## bare Cu(111), C atom (bonded to H, 2 C and Ru; one of 5 alike) of intact adsorbed RuCpEt(CO)2, coverage 1.14 per nm²
r²SCAN+rVV10 results
length of the C–H bond: 1.08 Å
minimum C–C bond length: 1.42 Å
maximum C–C bond length: 1.44 Å
length of the C–Ru bond: 2.19 Å
perpendicular height above the outermost heavy atom of the adsorbate-free substrate: 4.5 Å

## pristine monoclinic HfO2(-111), C atom (in C9H17N2Zr; bonded to H, 2 C and Zr; one of 5 alike) of the adsorbed product of the step ZrCp(NMe2)3 → Zr(C5H5)(NMe2)2* + NMe2*, coverage = 0.76/nm2
r²SCAN+rVV10 results
remark: the product may have lower forms
length of the C–H bond: 1.08 Å
minimum C–C bond length: 1.41 Å
maximum C–C bond length: 1.42 Å
length of the C–Zr bond: 2.55 Å
perpendicular height above the outermost heavy atom of the adsorbate-free substrate: 2.9 Å

## clean Ge(100)-p(2×2) with buckled dimers, C atom (in CH3In; bonded to 3 H and In) of the adsorbed product of the step InMe2* → InMe* + Me* (earlier: InMe3 dissociates at its bond to Me), coverage = 0.78/nm2
r²SCAN+rVV10 results
remark: the product may have lower forms
length of the C–H bond: 1.09 Å
length of the C–In bond: 2.17 Å
perpendicular height above the outermost heavy atom of the adsorbate-free substrate: 2.3 Å

## β-Si3N4 (0001) surface without adsorbates, C atom (bonded to 3 H and C; C-C 1.53 Å) of intact adsorbed GaEt3, coverage = 0.67/nm2
r²SCAN+rVV10 results
remark: the surface is metastable, as it has a lower form; partly dissociated, with a bond stretched by over 18%; at best metastable, as a reacted form is lower
length of the C–H bond: 1.09 Å
perpendicular height above the outermost heavy atom of the adsorbate-free substrate: 2.7 Å

## TiN(111), with a full layer of NH in the places of the next N, C atom (bonded to 3 H and Al; one of 3 alike) of intact adsorbed AlMe3, coverage 1.08 per nm²
r²SCAN+rVV10 results
remark: an idealized termination
length of the C–H bond: 1.10 Å
length of the C–Al bond: 2.00 Å
perpendicular height above the outermost heavy atom of the adsorbate-free substrate: 2.9 Å

## hydroxylated α-Al2O3(0001), with 5.1 terminal OH and 5.1 bridging OH per nm², C atom (bonded to H and 2 C) of intact adsorbed acetylacetone (enol), coverage 0.73 per nm²
r²SCAN+rVV10 results
remark: a bond of the surface opens
length of the C–H bond: 1.08 Å
minimum C–C bond length: 1.38 Å
maximum C–C bond length: 1.41 Å
perpendicular height above the outermost heavy atom of the adsorbate-free substrate: 1.9 Å

## bare Rh(111), C atom (in C5H5Co; bonded to H, 2 C and Co; one of 5 alike) of the adsorbed product of the step Co(C5H5)(CO)* → Co(C5H5)* + CO* (earlier: CoCp(CO)2 dissociates at its bond to CO), coverage 1.01 per nm²
r²SCAN+rVV10 results
remark: may be in another magnetic state; the product may have lower forms
length of the C–H bond: 1.08 Å
minimum C–C bond length: 1.42 Å
maximum C–C bond length: 1.43 Å
length of the C–Co bond: 2.07 Å
perpendicular height above the outermost heavy atom of the adsorbate-free substrate: 3.5 Å

## OH/H-terminated Si0.5Ge0.5(100) (OH on Si and H on Ge of each dimer, alternating sides along the row), C atom (in C2H5Zn; bonded to 3 H and C) of the adsorbed product of the step O-H* + ZnEt2 → O-ZnEt* + C2H6, coverage = 0.82/nm2
r²SCAN+rVV10 results
remark: one random arrangement of the alloy; the product may have lower forms
length of the C–H bond: 1.09 Å
bond distance R(C–C): 1.53 Å
perpendicular height above the outermost heavy atom of the adsorbate-free substrate: 2.5 Å

## hydroxylated hexagonal La2O3(0001) surface at a coverage of 10.0 OH nm⁻², C atom (in C6H17HfN2O; bonded to 3 H and C; one of 2 alike) of the adsorbed product of the step O-Hf(NEtMe)3* + H2O → O-Hf(NEtMe)2(OH)* + HNEtMe (earlier: Hf(NEtMe)4 binds at O-H and loses NEtMe as HNEtMe), coverage = 0.83/nm2
r²SCAN+rVV10 results
remark: one of several forms of this termination; the surface is metastable, as it has a lower form; the product may have lower forms
length of the C–H bond: 1.09 Å
bond distance R(C–C): 1.53 Å
perpendicular height above the outermost heavy atom of the adsorbate-free substrate: 5.0 Å

## (101) face of alpha-cristobalite SiO2 with 2.4 O-bound trimethylsilyl groups and 2.4 OH groups per square nanometre, C atom (in C10H10Ni; bonded to H and 2 C, and to Si of the surface) of reacted NiCp2 (turned into C11H13Ni (with CH3 from the slab, on Si)), coverage = 0.61/nm2
r²SCAN+rVV10 results
remark: one of several forms of this termination; other products may be lower
length of the C–H bond: 1.10 Å
minimum C–C bond length: 1.52 Å
maximum C–C bond length: 1.56 Å
bond length between adsorbate C and surface Si: 1.88 Å
perpendicular height above the outermost heavy atom of the adsorbate-free substrate: -0.3 Å

## H-terminated Si(100)-(2×1) (one H per dimer atom), C atom (in C6H14O3V; bonded to H, O and 2 C; one of 2 alike) of the adsorbed product of the step Si-H* + VO(OiPr)3 → Si-VO(OiPr)2* + iPrOH, coverage = 0.85/nm2
r²SCAN+rVV10 results
remark: the product may have lower forms
length of the C–H bond: 1.10 Å
length of the C–O bond: 1.43 Å
minimum C–C bond length: 1.51 Å
maximum C–C bond length: 1.52 Å
perpendicular height above the outermost heavy atom of the adsorbate-free substrate: 3.2 Å

## pristine wurtzite ZnO(10-10), C atom (in C4H10AlO; bonded to 3 H and C; one of 2 alike) of the adsorbed product of the step AlMe2(OiPr) → AlMe(OiPr)* + Me*, coverage = 0.75/nm2
r²SCAN+rVV10 results
remark: the product may have lower forms
length of the C–H bond: 1.09 Å
bond distance R(C–C): 1.51 Å
perpendicular height above the outermost heavy atom of the adsorbate-free substrate: 2.9 Å